DFT results

## Al2GeO4 [Ama2]
r2SCAN meta-GGA results
specific heat at constant volume at 298 K: 0.633 J g⁻¹ K⁻¹

## rhombohedral MnGeB2O6 [R-3]
r²SCAN+U results
specific heat at constant volume at 298 K: 0.618 J g⁻¹ K⁻¹

## monoclinic CaCrO5P [C2/c]
r²SCAN+U results
specific heat at constant volume at 298 K: 0.664 J g⁻¹ K⁻¹

## trigonal Al3Sr3Ge2SbO14 [P321]
r2SCAN meta-GGA results
specific heat at constant volume at 298 K: 0.496 J g⁻¹ K⁻¹

## Gd3Y13O24 [C2]
r2SCAN meta-GGA results
specific heat at constant volume at 298 K: 0.403 J g⁻¹ K⁻¹

## triclinic VLiCl4 [P-1]
r²SCAN+U+rVV10 results
specific heat at constant volume at 298 K: 0.681 J g⁻¹ K⁻¹

## monoclinic C2H10Li2N2O8S2 [C2/c]
r²SCAN+rVV10 results
specific heat at constant volume at 298 K: 1.05 J g⁻¹ K⁻¹

## monoclinic NbSb3O8 [Pc]
r2SCAN meta-GGA results
specific heat at constant volume at 298 K: 0.392 J g⁻¹ K⁻¹

## tetragonal MnLaSbO [P4/nmm]
r2SCAN meta-GGA results
specific heat at constant volume at 298 K: 0.277 J g⁻¹ K⁻¹

## triclinic SrSe2O5 [P-1]
r2SCAN meta-GGA results
specific heat at constant volume at 298 K: 0.478 J g⁻¹ K⁻¹

## monoclinic ordered CdSiAs0.5P1.5 [C2]
r2SCAN meta-GGA results
specific heat at constant volume at 298 K: 0.385 J g⁻¹ K⁻¹

## Ni5O6 [C2/m]
r²SCAN+U results
specific heat at constant volume at 298 K: 0.545 J g⁻¹ K⁻¹